Calculated properties

* zinc-blende GaAs [F-43m], Si on Ga's site next to a vacancy of As, charge +1, spin 1/2, about Cs symmetry, nucleus: As with 1 Si at 2.39 Å and 3 Ga at 2.49 Å, 2.39 Å from the atom with the most spin: DD-PBE0 on HSE06 geometries (remark: this charge is never the stable one; the isotropic part lacks core polarization) isotropic part of the ⁷⁵As hyperfine interaction 36.7 MHz, ⁷⁵As anisotropic HFCC (A∥ − A_iso)/2 16.6 MHz